Computed values

HSE run on Rb3TiCl6 (No. 148) finished: max. atomic spin moment m_s = 0.881 μB
HSE run on TiTaGe (I4/mmm), (001) surface, 7.1 Å film finished: electronic density of states near the Fermi level (within about 0.2 eV) = 0.529 states/eV per atom